Compound; System; Method; Remark; Energy relative to the bulk rutile (P42/mnm) phase [meV per cation]
free-standing TiO2 in the rutile structure (P42/mnm, (001) slab, thickness = 16 cation layers); bare; r2SCAN+rVV10; "not checked against measurements; these methods wrongly put other TiO2 phases below rutile"; 280.4